DFT results

non-crystalline InGaZnO4, In atom (bonded to 5 O; 3.49 Å from the defect) at interstitial H (charge -1; as a hydroxyl; nearest metals Zn at 2.6 Å, Zn at 2.7 Å, In at 2.7 Å, Ga at 3.1 Å and Ga at 3.3 Å) | HSE06 on r²SCAN geometries (remark: such values missed their lab check, which had only other elements; a learned potential made the glass; metals trap two of the electrons, and in HSE06 such forms are almost never as stable as charge +1; includes a lasting rearrangement of the glass) | quadrupole coupling C_Q of ¹¹⁵In -246 MHz